First-principles data

triclinic Pb2HfMoO6 (P-1, no. 2) by r2SCAN+U => calculated min. direct gap 1.26 eV
tetragonal Mn6Ir2N (P4/mmm, no. 123) by GGA-PBE => E_form -0.2 eV per atom
ZnNi2O4 (Imma) by r2SCAN+U => magnetic moment per atom 0.0 μ_B/atom
tetragonal SrMnAsF (P4/nmm, no. 129), double counting: following, kelvin: 600 by PBEsol+DMFT at 600 K => percentage of magnetic-ion-derived states at the poorer edge of the DMFT gap E_g, reported as 0 if E_g is zero or set by a wide band 42 %